DFT-r2SCAN gives PdCu2Sn2 (space group P-6m2) a lowest zone-center optical phonon frequency (negative if imaginary) of 34.33 cm⁻¹. PBEsol on HSE06 bands with spin–orbit coupling predicts that ZnGeS2 (space group P3m1) has a μn (directional avg., T = 300 K) of 67.95 cm² V⁻¹ s⁻¹, a mobility of electrons within the basal plane at T = 300 K of 95.65 cm² V⁻¹ s⁻¹, an electron mobility along the c axis at 300 K of 12.54 cm² V⁻¹ s⁻¹, a hole mobility μh at 300 K (averaged over directions) of 21.58 cm² V⁻¹ s⁻¹, an in-plane (ab) hole mobility at 300 K of 18.27 cm² V⁻¹ s⁻¹ and a hole drift mobility μp (∥ c, T = 300 K) of 28.20 cm² V⁻¹ s⁻¹. DFT-PBEsol gives the potassium titanium tantalum oxide K2TiTaO6 (space group Fm-3m) a near-Fermi-level density of states (DOS, window half-width ≈ 0.2 eV) of 0.467 states/eV per atom, a G_Hill of 106.2 GPa, a Young's modulus (Voigt–Reuss–Hill average) of 265.2 GPa, an elastic modulus C11 of 369.9 GPa, an elastic modulus C12 of 78.97 GPa and an elastic modulus C44 of 85.86 GPa. PBEsol+DMFT predicts that BaRh3B2 (space group P6/mmm) has a largest persistent d-electron local moment in the paramagnet of 0.009 μ_B, a highest instantaneous on-site magnetic moment of the d electrons of 1.186 μ_B and a ratio of the quasiparticle effective mass to the band mass of 1.066. DFT-r2SCAN predicts that CsY2TlSe4 (space group P-6m2) (-0.5% uniaxial strain along [0001]) has a total energy per atom referenced to zero strain of 0.154 meV atom⁻¹ and a uniaxial stress (tension positive) of -0.319 GPa. DFT-PBEsol gives TaMoCN (space group R3m) a B0 of 305 GPa. AM05 predicts that the calcium copper phosphide CaCu4P2 (space group R-3m) has a near-Fermi-level density of states (DOS, window half-width ≈ 0.2 eV) of 0.208 states/eV per atom. r2SCAN+rVV10 gives Ti3SSe5 (space group P3m1) an E_f of -1.36 eV/atom.